DFT results

Formula, Symmetry, Case, Method, Remark, Result
Hf4ZrCN4, I4mm, -, optB88-vdW, doubtful, density of states within about 0.4 eV of the Fermi energy 0.261 states/eV per atom
In₄N₂PAs, #1, "S dopant on a N site (S(N)) (site 1 of 2), 1 in every 8 substituted", r²SCAN, -, density of states within about 0.4 eV of the Fermi energy 0.088 states/eV per atom
Nb₂S, #12, -, r2SCAN+SOC, -, density of states within about 0.4 eV of the Fermi energy 0.541 states/eV per atom
Li3Ca3Zn5Sn, Imm2, -, rVV10, -, density of states within about 0.4 eV of the Fermi energy 0.496 states/eV per atom
L21 Co₂MnGe, -, "In dopant on a Ge site (In(Ge)), 1 in every 8 substituted", GGA-PBEsol, -, density of states within about 0.4 eV of the Fermi energy 0.429 states/eV per atom; degree of spin polarisation around EF 63.05 %; net spin magnetisation per cell 39.02 μ_B; maximum atom-resolved spin moment 3.011 μ_B
Cu₃Au₅, #65, -, MS-PBEl, -, density of states within about 0.4 eV of the Fermi energy 0.301 states/eV per atom
Ti2S3, R-3, -, GFN1-xTB (tight binding), -, density of states within about 0.4 eV of the Fermi energy 2.591 states/eV per atom
Ti₂C, #141, "Sn dopant on a Ti site (Sn(Ti)), 1 in every 16 substituted", HSE, -, density of states within about 0.4 eV of the Fermi energy 0.347 states/eV per atom
GaNi₇As₂, #139, -, r²SCAN, -, density of states within about 0.4 eV of the Fermi energy 0.553 states/eV per atom
NbS, #187, -, vdW-DF-cx, -, density of states within about 0.4 eV of the Fermi energy 0.587 states/eV per atom
Zn₁₀Ti₅Zr₃Hf₂, #107, -, HSE, -, density of states within about 0.4 eV of the Fermi energy 0.366 states/eV per atom
InZr₂, #194, -, AM05, -, density of states within about 0.4 eV of the Fermi energy 1.061 states/eV per atom
Th₇Te₁₂, #174, "neutral Te self-interstitial (Teᵢ), 38 atoms/cell", r²SCAN, -, density of states within about 0.4 eV of the Fermi energy 0.305 states/eV per atom
NbZrCN, #156, -, rev-vdW-DF2, -, density of states within about 0.4 eV of the Fermi energy 0.232 states/eV per atom
MoW₄C₅, #187, "O dopant on a C site (O(C)) (site 1 of 3), doped with 5% oxygen", HSE, -, density of states within about 0.4 eV of the Fermi energy 0.082 states/eV per atom
Sr2IrCoSi2, P-4m2, "neutral Ir-on-Si antisite, 24-atom cell", GGA-PBEsol, -, density of states within about 0.4 eV of the Fermi energy 0.652 states/eV per atom